Calculated properties

rhombohedral ordered Sn0.4Ge0.6Se0.2Te0.8 in No. 160, -2.4% biaxial (11-20) strain at constant perpendicular cell length; r²SCAN+rVV10 (remark: without LO-TO splitting); maximum zone-center phonon frequency (no LO-TO splitting) 181 1/cm
tetragonal SrCr2C2 in No. 139, biaxial ε_∥ = +1%, (001) plane; N12 (remark: without LO-TO splitting); maximum zone-center phonon frequency (no LO-TO splitting) 625 1/cm
tetragonal ZrCo3Al2 in No. 123; HSE06 (remark: without LO-TO splitting); maximum zone-center phonon frequency (no LO-TO splitting) 395 1/cm
rhombohedral ordered Cd0.75Hg0.25Se0.25Te0.75 in No. 160; Stillinger-Weber (force field) (remark: without LO-TO splitting); maximum zone-center phonon frequency (no LO-TO splitting) 234 1/cm
monoclinic SrGeNb2O8 in No. 12; HSE06 (remark: without LO-TO splitting); maximum zone-center phonon frequency (no LO-TO splitting) 945 1/cm
rhombohedral CdCrF6 in No. 148, constrained to the ZnCrF6 lattice; PBEsol (remark: without LO-TO splitting); maximum zone-center phonon frequency (no LO-TO splitting) 625 1/cm
orthorhombic Pb5Si3 in No. 38; LDA (remark: without LO-TO splitting); maximum zone-center phonon frequency (no LO-TO splitting) 453 1/cm
tetragonal LiIn2BiS2 in No. 119; PET-OMat-S (machine-learned potential) (remark: without LO-TO splitting); maximum zone-center phonon frequency (no LO-TO splitting) 333 1/cm